Relaxed structures from a DFT study of interstitial K near the interface of Si4O5N2 on Si(001)

They can include metastable forms and reference structures, such as a clean host or a free molecule. Learned potentials proposed many of the starting structures, and made any amorphous part.

A periodic cell (H6KN22O54Si154, charge -1), relaxed in r2SCAN:
237
Lattice="11.5491 0 0 0 11.5491 0 -0.5436 -0.5228 28.8671" pbc="T T T"
O 10.933 7.217 0.171
O 0.335 11.441 0.331
K 2.109 5.056 0.519
O 3.448 11.161 0.492
Si 10.257 11.448 0.528
Si 9.345 3.813 0.584
O 4.826 6.008 0.609
Si 5.18 3.18 0.738
Si 4.526 7.605 0.726
Si 5.077 11.187 0.707
Si 1.889 0.089 0.999
Si 9.494 7.436 1.024
Si 2.29 7.936 1.247
O 5.668 8.017 1.812
Si 9.545 1.795 1.863
Si 5.319 5.157 1.993
Si 9.573 9.581 1.984
Si 5.519 1.453 2.171
Si 1.834 2.093 2.208
Si 9.31 5.505 2.232
Si 5.631 9.598 2.342
Si 1.791 9.813 2.409
Si 1.734 6.596 3.074
Si 7.587 1.743 3.312
Si 11.38 1.879 3.419
Si 7.29 5.596 3.374
Si 7.67 9.625 3.455
Si 3.666 1.756 3.607
Si 3.702 5.548 3.646
Si 11.243 5.611 3.554
Si 11.35 9.501 3.553
Si 3.705 9.594 3.725
Si 7.485 7.59 4.737
Si 7.592 -0.057 4.85
Si 11.346 -0.062 4.816
Si 7.471 3.681 4.753
Si 11.347 3.707 4.891
Si 3.682 7.549 4.908
Si 11.326 7.549 4.884
Si 3.664 -0.076 5.042
Si 3.706 3.655 4.977
Si 5.661 -0.08 6.244
Si 9.472 -0.06 6.237
Si 9.39 3.743 6.189
Si 1.723 7.566 6.219
Si 5.639 7.632 6.221
Si 9.367 7.602 6.202
Si 1.68 -0.102 6.255
Si 1.727 3.709 6.26
Si 5.644 3.702 6.261
Si 1.717 1.797 7.619
Si 5.635 1.798 7.628
Si 9.43 1.84 7.604
Si 1.737 5.661 7.603
Si 5.644 5.68 7.563
Si 9.406 5.675 7.565
Si 1.703 9.502 7.569
Si 5.632 9.539 7.593
Si 9.402 9.535 7.564
Si 3.673 1.78 8.932
Si 3.695 5.66 8.926
Si 11.346 5.657 8.938
Si 3.649 9.534 8.887
Si 11.342 9.521 8.92
Si 7.529 1.791 8.989
Si 11.358 1.805 8.969
Si 7.521 5.666 8.966
Si 7.524 9.556 8.97
Si -0.189 -0.132 10.327
Si 3.658 -0.137 10.3
Si -0.179 3.723 10.305
Si 3.683 3.705 10.271
Si 7.511 3.722 10.301
Si -0.18 7.614 10.276
Si 3.657 7.625 10.256
Si 7.523 7.618 10.295
Si 7.514 -0.113 10.378
Si 1.768 3.683 11.643
Si 5.588 3.713 11.65
Si 9.433 3.671 11.63
Si 9.459 7.631 11.632
Si 5.574 7.686 11.618
Si 1.758 -0.146 11.693
Si 5.55 -0.124 11.694
Si 9.455 -0.123 11.711
Si 1.744 7.582 11.652
Si 9.478 5.643 12.849
Si 5.529 5.727 12.86
Si 5.552 1.79 13.039
Si 1.754 5.614 12.966
Si 1.743 1.778 13.064
Si 9.441 1.792 13.07
Si 1.801 9.479 13.075
Si 5.608 9.544 13.12
Si 9.447 9.511 13.078
Si 7.511 5.801 14.047
Si -0.214 5.461 14.25
Si 3.688 5.696 14.321
Si -0.185 1.728 14.444
Si 7.477 1.747 14.388
Si -0.153 9.429 14.391
Si 3.664 1.833 14.451
Si 3.704 9.469 14.527
Si 7.555 9.632 14.512
Si 7.326 3.883 15.285
Si -0.126 7.382 15.532
Si 7.527 7.566 15.607
Si -0.19 -0.233 15.795
Si 3.722 -0.096 15.812
Si -0.26 3.632 15.83
Si 3.605 3.827 15.756
Si 3.728 7.493 15.89
Si 7.623 -0.013 16.038
Si 9.075 3.875 16.732
Si 5.621 4.459 16.8
Si 9.489 7.095 16.781
Si 1.677 6.9 16.937
Si 1.733 0.169 17.021
Si 5.776 6.808 16.958
H 1.72 1.667 17.061
Si 1.695 4.396 17.061
Si 5.585 -0.057 17.275
N 9.294 5.436 17.416
Si 9.674 -0.055 17.453
O 8.317 2.762 17.753
O 1.351 7.858 18.246
O 5.382 10.105 18.201
O 6.052 3.955 18.345
N 5.653 1.348 18.369
N 9.786 7.633 18.426
O 10.254 1.107 18.495
O 1.968 3.725 18.545
O 6.281 6.955 18.524
O 9.462 10.232 18.46
Si 6.911 2.593 18.565
Si 9.716 6.004 18.949
Si 1.84 -0.064 19.353
Si 9.384 8.934 19.423
O 11.149 5.441 19.463
Si 4.435 9.932 19.534
N 3.561 -0.113 19.572
O 3.415 8.665 19.556
Si 4.545 1.313 19.719
Si 1.807 8.376 19.701
N 1.048 1.487 19.938
Si 7.147 7.035 19.893
Si 10.87 1.325 19.994
Si 1.928 3.034 20.011
N 7.801 8.64 20.016
O 7.42 2.282 20.06
N 8.504 5.906 20.132
N 1.193 9.992 20.09
N 3.498 2.513 20.52
O 1.373 7.095 20.691
O 7.578 -0.338 20.796
O 10.124 2.516 20.81
Si 0.463 5.693 20.819
O 10.361 9.037 20.77
O 5.411 9.691 20.804
O 10.601 0.009 20.888
H 6.162 6.802 20.95
O 1.344 4.286 20.976
Si 7.015 9.717 21.067
Si 7.052 1.153 21.183
Si -0.118 10.208 21.192
N 5.375 1.114 21.258
Si 9.036 5.632 21.738
H 2.885 0.51 22.024
Si 3.9 1.566 21.994
N 10.774 5.859 22.037
Si 9.251 2.641 22.195
O 8.657 4.139 22.235
O 7.976 1.649 22.41
O 8.114 6.675 22.567
O 7.315 9.247 22.603
O 0.469 10.396 22.704
Si 7.238 7.796 23.327
O 10.22 2.3 23.429
O 5.649 7.414 23.38
O 4.06 1.96 23.558
H 1.316 4.741 23.73
Si 10.993 6.15 23.726
O 10.83 7.733 24.08
Si 0.999 10.886 24.185
O 2.531 -0.111 24.291
H 7.099 4.374 24.329
N 0.898 5.449 24.32
O 3.233 8.061 24.358
O 9.681 5.524 24.462
O 0.099 0.572 24.726
Si 4.718 7.49 24.707
Si 3.617 0.984 24.817
Si 10.432 1.626 24.877
N 7.851 7.73 24.926
N 0.892 9.472 25.143
N 7.142 4.951 25.157
Si 8.416 6.073 25.319
O 4.893 0.222 25.447
O 4.631 5.999 25.377
Si 10.926 8.728 25.368
O 9.167 0.849 25.511
O 9.804 9.877 25.473
Si 2.214 8.495 25.569
O 10.7 2.885 25.843
N 5.381 8.584 25.849
O 2.997 2.02 25.88
Si 1.391 5.534 25.976
Si 7.062 8.797 26.047
N 7.268 10.511 26.01
Si 5.776 5.13 26.168
O 1.825 7.068 26.252
Si 8.887 10.983 26.25
O 2.555 4.5 26.44
Si 5.94 -0.124 26.666
N 5.168 3.634 26.739
O 10.908 7.864 26.729
O 2.978 9.39 26.662
Si 3.49 3.226 26.868
N 8.89 6.114 26.948
N 0.039 5.201 27.013
Si -0.431 3.542 27.241
Si 4.462 9.082 27.208
O 6.514 1.263 27.269
Si 10.478 6.463 27.436
O 6.312 5.982 27.457
O 7.475 8.341 27.554
O 0.802 2.655 27.762
O 9.182 11.041 27.843
Si 6.148 2.724 27.912
N 5.15 10.497 27.91
Si 7.652 6.761 27.971
O 4.348 7.847 28.225
O 7.552 3.39 28.375
N 3.263 2.587 28.47
O 10.076 3.523 28.458
Si 1.774 1.61 28.595
H 1.186 7.134 28.767

A periodic cell (H6KN22O54Si154, charge +3), relaxed in r2SCAN:
237
Lattice="11.5491 0 0 0 11.5491 0 -0.5436 -0.5228 28.8671" pbc="T T T"
O 10.932 7.194 0.127
O 0.412 11.377 0.333
O 3.307 11.332 0.363
Si 10.313 11.419 0.503
Si 9.269 3.815 0.552
Si 4.953 11.3 0.64
Si 2.19 3.598 0.656
Si 5.169 3.355 0.789
O 5.307 6.214 0.805
Si 9.492 7.402 0.971
Si 4.737 7.727 0.997
Si 2.368 7.7 1.196
Si 1.852 11.405 1.151
Si 9.554 1.789 1.829
Si 9.576 9.562 1.948
Si 5.476 1.538 2.137
Si 5.524 5.236 2.139
Si 1.835 5.571 2.068
Si 9.396 5.497 2.231
O 5.697 8.209 2.179
Si 1.85 1.886 2.268
Si 1.821 9.531 2.495
Si 5.595 9.857 2.452
Si 7.585 1.765 3.282
Si 11.352 1.896 3.424
Si 11.417 5.582 3.44
Si 7.448 5.615 3.486
Si 7.71 9.737 3.465
Si 3.672 5.578 3.567
Si 11.318 9.492 3.558
Si 3.707 1.771 3.66
Si 3.696 9.665 3.838
Si 7.53 7.658 4.736
Si 11.361 -0.057 4.823
Si 7.525 3.67 4.794
Si 11.367 7.523 4.841
Si 7.624 0.012 4.883
Si 11.391 3.735 4.887
Si 3.721 7.563 4.912
Si 3.71 3.716 4.977
Si 3.651 -0.016 5.14
Si 9.44 3.728 6.205
Si 1.749 7.567 6.209
Si 5.667 7.591 6.209
Si 9.424 7.567 6.17
Si 1.661 -0.067 6.302
Si 5.686 -0.079 6.268
Si 9.5 -0.043 6.256
Si 1.749 3.709 6.272
Si 5.662 3.698 6.257
Si 9.456 9.517 7.537
Si 5.64 1.806 7.644
Si 9.476 1.844 7.632
Si 1.75 5.661 7.602
Si 5.655 5.661 7.577
Si 9.431 5.663 7.569
Si 1.719 9.506 7.565
Si 5.629 9.515 7.58
Si 1.722 1.822 7.663
Si 3.704 5.661 8.933
Si 11.362 5.664 8.949
Si 3.662 9.522 8.894
Si 7.548 9.518 8.932
Si 11.363 9.517 8.927
Si 3.686 1.777 8.953
Si 7.551 1.789 8.982
Si 11.374 1.812 9.011
Si 7.542 5.659 8.968
Si -0.168 -0.137 10.336
Si 3.661 -0.142 10.307
Si 7.528 -0.133 10.34
Si -0.17 3.735 10.323
Si 3.682 3.709 10.279
Si 7.522 3.718 10.298
Si -0.17 7.615 10.288
Si 3.662 7.618 10.271
Si 7.533 7.608 10.293
Si 5.598 3.704 11.645
Si 9.437 3.663 11.636
Si 9.463 7.631 11.64
Si 5.588 7.679 11.626
Si 1.763 -0.152 11.708
Si 5.57 -0.144 11.679
Si 9.459 -0.14 11.695
Si 1.772 3.681 11.659
Si 1.748 7.587 11.669
Si 9.474 5.637 12.843
Si 5.519 5.711 12.856
Si 5.553 1.78 13.026
Si 1.75 5.615 12.966
Si 1.743 1.773 13.069
Si 9.44 1.774 13.06
Si 1.801 9.482 13.093
Si 5.607 9.541 13.119
Si 9.443 9.514 13.082
Si 7.511 5.783 14.056
Si -0.222 5.449 14.257
Si 3.68 5.687 14.323
Si 7.479 1.725 14.393
Si -0.162 9.435 14.412
Si -0.191 1.714 14.454
Si 3.666 1.821 14.454
Si 3.707 9.476 14.539
Si 7.549 9.64 14.523
Si 7.292 3.859 15.278
Si -0.135 7.375 15.524
Si 7.502 7.565 15.584
Si 3.594 3.816 15.748
Si -0.193 -0.228 15.819
Si 3.723 -0.092 15.83
Si -0.271 3.622 15.83
Si 3.714 7.491 15.873
Si 7.606 -0.009 16.066
Si 9.041 3.852 16.748
Si 5.605 4.455 16.811
Si 9.465 7.087 16.769
Si 5.751 6.812 16.946
Si 1.666 6.888 16.936
Si 1.735 0.179 17.042
H 1.709 1.677 17.041
Si 1.691 4.377 17.081
Si 5.565 -0.038 17.335
N 9.252 5.429 17.378
Si 9.669 -0.044 17.497
O 8.283 2.765 17.782
O 1.345 7.865 18.216
O 5.35 10.11 18.219
O 6.029 3.961 18.349
N 5.631 1.35 18.44
N 9.74 7.622 18.406
O 1.974 3.696 18.549
O 6.235 6.993 18.499
O 9.45 10.218 18.454
O 10.217 1.105 18.555
Si 6.882 2.603 18.624
Si 9.657 5.992 18.929
Si 1.828 -0.064 19.377
O 11.098 5.418 19.403
Si 9.358 8.921 19.421
N 3.545 -0.112 19.621
O 3.397 8.656 19.56
Si 4.411 9.929 19.564
Si 1.788 8.369 19.684
Si 4.519 1.316 19.806
Si 7.09 7.057 19.878
N 1.027 1.474 19.956
Si 1.899 3.026 20.033
N 7.772 8.65 20.013
Si 10.852 1.304 20.059
O 7.384 2.318 20.124
N 8.421 5.891 20.085
N 1.166 9.98 20.057
N 3.46 2.518 20.584
O 1.321 7.082 20.649
O 7.538 -0.307 20.797
Si 0.404 5.687 20.768
O 10.346 9.005 20.753
O 5.394 9.692 20.825
O 10.602 -0.021 20.946
O 10.127 2.487 20.902
H 6.099 6.826 20.928
O 1.273 4.279 20.956
Si 7 9.739 21.07
Si 7.027 1.174 21.245
Si -0.123 10.16 21.184
N 5.345 1.149 21.358
Si 8.952 5.616 21.686
N 10.678 5.874 21.945
H 2.86 0.516 22.085
Si 3.851 1.596 22.08
O 8.595 4.134 22.225
Si 9.233 2.651 22.268
O 7.979 1.631 22.47
O 8.065 6.676 22.536
O 7.324 9.272 22.605
O 0.52 10.263 22.682
Si 7.23 7.816 23.304
O 5.638 7.448 23.372
O 10.173 2.419 23.561
H 0.953 4.457 23.569
Si 10.904 6.135 23.62
O 3.918 1.988 23.672
O 10.835 7.703 24.05
N 0.76 5.287 24.116
Si 1.014 10.801 24.149
H 7.119 4.337 24.24
O 2.541 -0.203 24.345
O 3.244 8.095 24.341
O 9.623 5.517 24.412
O 0.077 0.49 24.59
Si 4.716 7.509 24.687
Si 3.6 0.906 24.878
Si 10.495 1.592 24.907
N 7.82 7.716 24.916
N 7.118 4.894 25.085
N 0.894 9.425 25.168
O 4.596 5.992 25.34
Si 8.372 6.053 25.279
Si 10.914 8.691 25.344
O 4.956 0.164 25.355
Si 2.169 8.376 25.532
O 9.793 9.844 25.454
O 9.213 0.852 25.564
Si 1.217 5.335 25.743
N 5.366 8.553 25.9
O 11.03 2.67 25.982
O 1.715 6.87 25.979
Si 5.755 5.065 26.062
Si 7.061 8.782 26.057
N 7.279 10.498 26.061
O 3.054 1.724 26.179
O 2.363 4.22 26.152
Si 8.912 10.965 26.243
Si 5.929 -0.121 26.635
N 5.045 3.631 26.721
O 10.895 7.826 26.707
O 2.921 8.988 26.83
Si 3.358 3.136 26.901
N -0.015 5.148 26.94
N 8.853 6.08 26.911
O 6.45 1.28 27.276
Si -0.428 3.522 27.336
Si 4.473 9.047 27.267
O 6.268 5.95 27.354
Si 10.452 6.42 27.383
O 7.459 8.304 27.564
K 3.324 5.938 27.657
O 9.249 11.003 27.838
Si 6.047 2.735 27.89
Si 7.611 6.708 27.923
N 5.043 10.557 27.873
O 0.678 2.791 28.254
O 9.84 3.538 28.283
O 7.39 3.426 28.474
O 4.588 8 28.507
N 3.165 3.094 28.669
H 1.384 7.377 28.656

A periodic cell (H6KN22O54Si154, net moment 1 μB), relaxed in r2SCAN:
237
Lattice="11.5491 0 0 0 11.5491 0 -0.5436 -0.5228 28.8671" pbc="T T T"
O 10.933 7.198 0.121
O 3.305 11.325 0.323
O 0.424 11.368 0.286
Si 10.328 11.415 0.509
Si 9.273 3.805 0.555
Si 4.947 11.298 0.649
Si 2.2 3.605 0.665
Si 5.173 3.359 0.804
O 5.315 6.217 0.794
Si 9.497 7.405 0.987
Si 4.737 7.726 0.995
Si 1.855 11.406 1.134
Si 2.372 7.703 1.201
Si 9.56 1.78 1.812
Si 9.587 9.568 1.943
Si 5.476 1.531 2.125
Si 5.53 5.237 2.138
Si 1.836 5.57 2.056
Si 1.854 1.883 2.244
Si 9.397 5.487 2.222
O 5.711 8.215 2.158
Si 5.609 9.864 2.441
Si 1.828 9.544 2.486
Si 7.588 1.767 3.263
Si 11.358 1.891 3.409
Si 11.418 5.588 3.433
Si 7.45 5.622 3.481
Si 7.72 9.734 3.46
Si 3.707 1.778 3.649
Si 3.676 5.588 3.558
Si 11.328 9.489 3.558
Si 3.71 9.669 3.826
Si 7.538 7.658 4.738
Si 11.367 -0.055 4.81
Si 7.522 3.668 4.782
Si 11.365 7.522 4.84
Si 7.634 0.015 4.87
Si 11.394 3.732 4.869
Si 3.721 7.572 4.906
Si 3.713 3.719 4.962
Si 3.659 -0.009 5.124
Si 9.509 -0.044 6.249
Si 9.442 3.731 6.196
Si 1.75 7.572 6.208
Si 5.669 7.596 6.207
Si 9.429 7.568 6.178
Si 1.668 -0.067 6.289
Si 5.691 -0.076 6.258
Si 1.751 3.715 6.264
Si 5.663 3.708 6.252
Si 9.459 9.521 7.534
Si 1.725 1.823 7.648
Si 5.646 1.806 7.63
Si 9.482 1.844 7.622
Si 1.753 5.664 7.596
Si 5.659 5.664 7.573
Si 9.437 5.661 7.567
Si 1.718 9.51 7.554
Si 5.633 9.52 7.571
Si 3.689 1.783 8.942
Si 3.706 5.666 8.934
Si 3.659 9.525 8.888
Si 7.551 9.525 8.931
Si 11.368 9.522 8.928
Si -0.169 1.82 9.006
Si 7.553 1.798 8.976
Si 7.544 5.662 8.968
Si 11.367 5.664 8.951
Si -0.169 -0.13 10.34
Si 3.662 -0.141 10.3
Si 7.53 -0.129 10.342
Si -0.163 3.736 10.329
Si 3.69 3.709 10.278
Si 7.528 3.718 10.301
Si -0.168 7.62 10.293
Si 3.664 7.626 10.274
Si 7.539 7.615 10.297
Si 5.601 3.712 11.645
Si 9.441 3.674 11.639
Si 9.467 7.636 11.644
Si 5.588 7.686 11.621
Si 1.769 -0.144 11.704
Si 5.566 -0.135 11.672
Si 9.459 -0.127 11.703
Si 1.782 3.685 11.658
Si 1.752 7.587 11.669
Si 9.479 5.643 12.857
Si 5.537 5.721 12.859
Si 5.558 1.779 13.026
Si 1.757 5.614 12.976
Si 1.749 1.778 13.077
Si 9.441 1.786 13.073
Si 1.802 9.488 13.089
Si 5.613 9.549 13.119
Si 9.446 9.52 13.089
Si 7.513 5.793 14.056
Si -0.215 5.456 14.259
Si 3.692 5.693 14.318
Si 7.472 1.739 14.39
Si -0.153 9.44 14.408
Si -0.186 1.728 14.454
Si 3.675 1.831 14.452
Si 3.709 9.48 14.534
Si 7.55 9.646 14.524
Si 7.31 3.87 15.29
Si -0.135 7.383 15.531
Si 7.509 7.572 15.596
Si -0.196 -0.221 15.82
Si 3.731 -0.086 15.828
Si -0.271 3.63 15.844
Si 3.605 3.825 15.755
Si 3.719 7.494 15.874
Si 7.611 0 16.066
Si 9.051 3.862 16.743
Si 5.612 4.461 16.809
Si 9.468 7.1 16.761
Si 5.754 6.813 16.939
Si 1.673 6.889 16.922
Si 1.739 0.187 17.028
H 1.723 1.685 17.067
Si 1.694 4.386 17.067
Si 5.573 -0.034 17.321
N 9.253 5.441 17.387
Si 9.664 -0.037 17.482
O 8.297 2.777 17.803
O 1.355 7.859 18.223
O 5.358 10.12 18.232
N 5.64 1.353 18.446
O 6.028 3.967 18.362
N 9.749 7.632 18.414
O 6.226 7.002 18.508
O 9.452 10.235 18.47
O 10.219 1.105 18.56
Si 6.89 2.614 18.619
O 1.977 3.717 18.556
Si 9.663 6.001 18.92
Si 1.83 -0.057 19.357
O 11.1 5.423 19.415
Si 9.362 8.931 19.416
N 3.544 -0.104 19.631
O 3.401 8.666 19.579
Si 4.414 9.939 19.564
Si 1.79 8.373 19.68
Si 4.524 1.322 19.797
Si 7.095 7.062 19.869
N 1.03 1.484 19.958
Si 1.901 3.035 20.025
N 7.776 8.657 20.017
Si 10.856 1.31 20.051
O 7.382 2.327 20.13
N 8.428 5.9 20.086
N 1.167 9.986 20.053
N 3.462 2.525 20.584
O 1.324 7.091 20.662
O 7.541 -0.303 20.811
Si 0.408 5.694 20.77
O 10.344 9.017 20.762
O 5.394 9.701 20.833
O 10.13 2.492 20.904
H 6.116 6.833 20.934
O 10.612 -0.008 20.957
O 1.279 4.287 20.967
Si 7.001 9.742 21.068
Si 7.025 1.182 21.243
Si -0.119 10.168 21.178
N 5.344 1.151 21.36
Si 8.957 5.623 21.68
N 10.681 5.878 21.949
H 2.856 0.519 22.083
Si 3.848 1.597 22.071
O 8.6 4.139 22.226
Si 9.234 2.654 22.265
O 7.976 1.639 22.472
O 8.07 6.676 22.541
O 7.319 9.272 22.607
O 0.526 10.266 22.679
Si 7.229 7.815 23.304
O 5.638 7.441 23.373
O 10.171 2.418 23.561
H 0.959 4.467 23.56
Si 10.903 6.137 23.622
O 3.917 1.99 23.664
O 10.835 7.707 24.045
N 0.762 5.292 24.113
Si 1.016 10.803 24.146
H 7.119 4.343 24.239
O 2.543 -0.199 24.341
O 3.247 8.092 24.333
O 9.623 5.521 24.414
O 0.079 0.493 24.585
Si 4.718 7.507 24.692
Si 3.605 0.909 24.876
Si 10.497 1.595 24.91
N 7.822 7.72 24.914
N 7.115 4.905 25.08
N 0.896 9.425 25.16
O 4.96 0.163 25.344
O 4.594 5.994 25.346
Si 8.372 6.058 25.283
Si 10.915 8.692 25.342
O 9.797 9.847 25.446
Si 2.174 8.376 25.527
O 9.216 0.848 25.56
Si 1.223 5.333 25.742
N 5.366 8.558 25.893
O 11.033 2.674 25.977
O 1.722 6.869 25.97
O 2.37 4.217 26.132
Si 5.756 5.065 26.071
Si 7.06 8.784 26.056
N 7.28 10.5 26.05
O 3.056 1.728 26.168
Si 8.913 10.963 26.249
Si 5.926 -0.123 26.636
N 5.05 3.629 26.713
O 10.901 7.823 26.698
O 2.925 9.001 26.812
Si 3.363 3.137 26.908
N -0.012 5.15 26.93
N 8.857 6.088 26.908
O 6.446 1.282 27.259
Si -0.417 3.522 27.342
O 6.278 5.957 27.348
Si 4.474 9.048 27.269
Si 10.455 6.42 27.386
O 7.462 8.306 27.557
K 3.298 5.916 27.684
O 9.25 10.994 27.834
Si 6.048 2.733 27.902
Si 7.619 6.712 27.936
N 5.046 10.554 27.865
O 0.707 2.8 28.231
O 9.848 3.538 28.277
O 7.409 3.421 28.438
O 4.582 7.98 28.482
N 3.175 3.104 28.657
H 1.398 7.387 28.655

A periodic cell (H6KN22O54Si154, charge +1), relaxed in r2SCAN:
237
Lattice="11.5491 0 0 0 11.5491 0 -0.5436 -0.5228 28.8671" pbc="T T T"
K 2.376 5.266 0.106
O 10.945 7.178 0.145
O 0.351 11.421 0.33
O 3.457 11.111 0.478
Si 10.265 11.442 0.506
Si 9.339 3.811 0.578
O 4.867 6.05 0.629
Si 5.18 3.199 0.749
Si 5.094 11.187 0.675
Si 4.548 7.643 0.76
Si 1.918 0.105 0.907
Si 9.508 7.438 0.985
Si 2.279 7.981 1.288
Si 9.544 1.797 1.846
O 5.658 8.044 1.874
Si 5.316 5.195 2.015
Si 9.586 9.582 1.956
Si 5.529 1.46 2.157
Si 9.306 5.532 2.22
Si 1.834 2.169 2.288
Si 5.661 9.644 2.349
Si 1.819 9.877 2.485
Si 1.675 6.245 2.751
Si 7.595 1.752 3.31
Si 11.346 1.932 3.423
Si 7.3 5.613 3.397
Si 7.701 9.65 3.456
Si 3.706 1.79 3.615
Si 11.19 5.66 3.623
Si 11.337 9.576 3.555
Si 3.676 5.625 3.679
Si 3.751 9.675 3.754
Si 7.499 7.614 4.736
Si 11.34 -0.001 4.838
Si 7.481 3.688 4.761
Si 7.603 -0.037 4.856
Si 11.348 3.741 4.934
Si 11.313 7.65 4.923
Si 3.702 3.704 4.993
Si 3.723 7.645 4.952
Si 3.675 -0.011 5.085
Si 9.382 3.752 6.219
Si 1.736 7.601 6.234
Si 5.671 7.637 6.248
Si 9.364 7.604 6.228
Si 1.679 -0.06 6.265
Si 5.681 -0.053 6.262
Si 9.469 -0.03 6.256
Si 1.734 3.722 6.282
Si 5.655 3.721 6.271
Si 1.719 1.818 7.649
Si 5.639 1.821 7.646
Si 9.432 1.855 7.634
Si 1.744 5.677 7.606
Si 5.648 5.686 7.587
Si 9.416 5.681 7.59
Si 1.707 9.542 7.571
Si 5.626 9.56 7.6
Si 9.419 9.556 7.573
Si 3.679 1.796 8.949
Si 3.696 5.678 8.941
Si 3.648 9.547 8.899
Si 11.352 9.534 8.934
Si 7.529 1.813 9.008
Si 11.36 1.822 8.993
Si 7.527 5.684 8.987
Si 11.357 5.673 8.957
Si 7.527 9.56 8.973
Si -0.182 -0.119 10.342
Si 3.656 -0.124 10.311
Si -0.172 3.738 10.323
Si 3.683 3.72 10.283
Si 7.515 3.74 10.318
Si -0.174 7.629 10.292
Si 3.657 7.641 10.272
Si 7.525 7.633 10.311
Si 7.514 -0.103 10.378
Si 9.437 3.685 11.642
Si 9.462 7.642 11.644
Si 5.575 7.699 11.63
Si 1.76 -0.138 11.707
Si 5.551 -0.121 11.698
Si 9.455 -0.119 11.715
Si 1.773 3.693 11.659
Si 5.588 3.727 11.659
Si 1.747 7.592 11.668
Si 5.526 5.737 12.869
Si 9.478 5.653 12.859
Si 5.553 1.796 13.04
Si 1.755 5.622 12.978
Si 1.745 1.786 13.075
Si 9.442 1.798 13.073
Si 1.802 9.488 13.088
Si 9.446 9.52 13.088
Si 5.607 9.553 13.13
Si 7.509 5.807 14.053
Si -0.215 5.463 14.256
Si 3.687 5.702 14.329
Si -0.185 1.729 14.449
Si 7.476 1.749 14.389
Si -0.153 9.434 14.399
Si 3.667 1.835 14.456
Si 3.704 9.474 14.537
Si 7.553 9.639 14.519
Si 7.321 3.883 15.283
Si -0.13 7.385 15.533
Si 7.519 7.571 15.61
Si -0.191 -0.229 15.8
Si 3.723 -0.091 15.818
Si -0.264 3.633 15.834
Si 3.606 3.829 15.757
Si 3.724 7.496 15.894
Si 7.621 -0.008 16.043
Si 9.068 3.87 16.731
Si 5.62 4.458 16.805
Si 9.482 7.094 16.777
Si 1.672 6.898 16.936
Si 1.733 0.174 17.022
Si 5.768 6.809 16.959
H 1.719 1.673 17.051
Si 1.694 4.394 17.062
Si 5.583 -0.056 17.283
N 9.284 5.435 17.402
Si 9.67 -0.056 17.458
O 8.313 2.757 17.751
O 1.343 7.855 18.239
O 5.38 10.102 18.199
O 6.053 3.953 18.345
N 5.651 1.347 18.373
N 9.774 7.627 18.419
O 10.25 1.1 18.499
O 1.968 3.719 18.541
O 6.263 6.958 18.522
O 9.447 10.225 18.452
Si 6.909 2.591 18.573
Si 9.705 5.997 18.939
Si 1.839 -0.066 19.352
O 11.141 5.431 19.442
Si 9.372 8.928 19.417
O 3.411 8.658 19.546
Si 4.43 9.926 19.532
N 3.56 -0.117 19.571
Si 4.542 1.31 19.724
Si 1.803 8.371 19.693
N 1.046 1.481 19.935
Si 7.134 7.029 19.888
Si 10.869 1.316 19.998
Si 1.924 3.029 20.009
N 7.792 8.631 20.015
O 7.418 2.276 20.067
N 8.488 5.893 20.117
N 1.188 9.986 20.077
N 3.493 2.51 20.523
O 1.361 7.09 20.681
O 7.571 -0.346 20.799
O 10.123 2.508 20.813
Si 0.454 5.686 20.797
O 10.354 9.026 20.758
O 5.402 9.683 20.804
O 10.604 0.001 20.897
H 6.154 6.794 20.95
O 1.336 4.282 20.968
Si 7.006 9.709 21.064
Si 7.047 1.145 21.189
Si -0.123 10.191 21.177
N 5.37 1.112 21.267
Si 9.021 5.611 21.717
H 2.872 0.507 22.022
Si 3.889 1.562 21.993
N 10.756 5.846 22.011
Si 9.25 2.627 22.195
O 8.649 4.123 22.235
O 7.978 1.633 22.416
O 8.109 6.648 22.57
O 7.303 9.23 22.602
O 0.471 10.341 22.692
Si 7.232 7.776 23.312
O 10.224 2.292 23.431
O 5.644 7.383 23.38
O 4.033 1.943 23.569
H 1.357 4.795 23.635
Si 10.972 6.131 23.691
O 10.804 7.712 24.054
Si 1.007 10.83 24.161
O 2.546 -0.182 24.28
H 7.077 4.359 24.311
N 0.884 5.425 24.272
O 3.226 8.026 24.358
O 9.685 5.496 24.465
O 0.111 0.521 24.702
Si 4.714 7.464 24.699
Si 3.618 0.925 24.796
Si 10.455 1.586 24.854
N 7.843 7.706 24.919
N 0.89 9.424 25.136
N 7.131 4.921 25.15
Si 8.406 6.048 25.296
Si 10.919 8.692 25.345
O 4.918 0.194 25.42
O 4.616 5.977 25.385
O 9.181 0.827 25.501
O 9.804 9.843 25.48
Si 2.204 8.442 25.567
N 5.376 8.56 25.847
O 2.993 1.907 25.915
O 10.77 2.81 25.854
Si 1.379 5.482 25.911
Si 7.061 8.777 26.035
N 7.277 10.492 26.013
Si 5.767 5.107 26.157
Si 8.897 10.964 26.233
O 1.842 6.999 26.254
O 2.524 4.408 26.384
Si 5.952 -0.134 26.646
N 5.149 3.606 26.736
O 10.915 7.816 26.704
O 2.96 9.339 26.672
Si 3.484 3.151 26.832
N 8.878 6.084 26.933
N 0.035 5.156 26.976
Si -0.434 3.503 27.245
Si 4.457 9.073 27.191
O 6.507 1.251 27.286
Si 10.472 6.419 27.401
O 6.3 5.952 27.458
O 7.463 8.319 27.548
O 9.195 11.04 27.833
O 0.764 2.617 27.868
Si 6.138 2.716 27.908
Si 7.645 6.739 27.945
N 5.144 10.495 27.89
O 4.353 7.877 28.264
O 7.521 3.399 28.411
O 10.036 3.527 28.428
N 3.261 2.572 28.485
Si 1.757 1.704 28.789
H 1.131 7.351 28.805
